DFT results

r2SCAN+rVV10 gives the reaction Zn-O + H2 → Zn-H + H-O of one molecule with one Zn-O bond in non-crystalline Zn₂SiO₄ (after reaction at a representative 1.87 Å Zn–O bond, attacked Zn with 4 O neighbours, leaving O with 1 Si and 2 Zn at 111°, 127° to the bond) (remark: a learned potential made the glass; reducing the cations instead may be far more favourable) a partial charge of the attacked zinc from Bader analysis of 1.11 e, a Bader effective charge of the departing O atom of -1.47 e, a net atomic charge of the molecule's attacking H from Bader analysis of -0.35 e and a q_Bader(transferred H) of 0.61 e.
r2SCAN+rVV10 gives the reaction Zn-O + H2 → Zn-H + H-O of one molecule with one Zn-O bond in amorphous ZnSnO3 (at one 2 Å bond picked for a low transition state, with the attacked Zn bonded to 4 O, and the leaving O to 1 Zn and 2 Sn at angles of 102° and 117° to the bond, with the molecule beside it, before it reacts) (remark: a learned potential made the glass; other bonds change too) a partial charge of the attacked zinc from Bader analysis of 1.30 e, a Bader effective charge of the departing O atom of -1.32 e, a net atomic charge of the molecule's attacking H from Bader analysis of 0.13 e and a q_Bader(transferred H) of -0.10 e.